First-principles data

## non-crystalline InGaZnO4, O atom (bonded to 1 In, 1 Ga and 1 Zn; to 1 In, 1 Ga and 2 Zn without the defect; 1.74 Å from the defect) at an O vacancy (charge +2; the missing O was bonded to 2 Ga and 1 Zn; nearest metals Zn at 1.8 Å, Ga at 2.2 Å, Ga at 2.3 Å, Zn at 2.9 Å and Zn at 3.4 Å)
HSE06 on r²SCAN geometries results
remark: such values missed their lab check; a learned potential made the glass
nuclear quadrupole coupling constant C_Q of ¹⁷O: 4.82 MHz